Calculated properties

Calculations on TaW2MoAs4 (Pmm2) (in the unit cell of TaW2MoP4) with SCAN yield a D(E) averaged from about 0.2 eV below to about 0.2 eV above E_F of 0.420 states/eV per atom.
Calculations on BaPdZn2 (R-3m) (+1.2% biaxial strain in the (0001) plane) with PET-OMAD-S (machine-learned potential) (remark: without LO-TO splitting) yield a highest Γ-point phonon frequency of 172 cm^-1.
Calculations on ScInSe2 (Amm2) with LDA+U yield a calculated E_gap of 0.00 eV.
With r2SCAN+SOC, we obtain for MgZnGeS4 (I-4) (uniaxially strained by +2.4% along [110]) an average volume per atom of 22.0 Å³/atom.
Calculations on InNiSn (F-43m) with HSEsol yield a K_0 of 105 GPa.
Calculations on SnSi2 (I41/amd) with HSE yield a calculated E_gap of 0.62 eV.
With B1WC, we obtain for Sn2Ge3S2Se3 (R3m) a calculated E_gap of 0.53 eV.
With AM05, we obtain for Cd2Zn4SeS5 (P1) a calculated smallest direct gap of 1.505 eV.
Calculations on Zr3S2 (I4/mmm) with rVV10 yield an average volume per atom of 19.9 Å³/atom.
Calculations on Na2NbO3F (I4mm) with LDA (remark: doubtful) yield an electron effective mass m* of 0.42 m0.
With MACE-MPA-0 (machine-learned potential), we obtain for Zr4PtCu (I422) an average volume per atom of 20.1 Å³/atom.
Calculations on CdTlP3O6 (R3) with MGGAC yield an electron effective mass m* of 1.02 m0.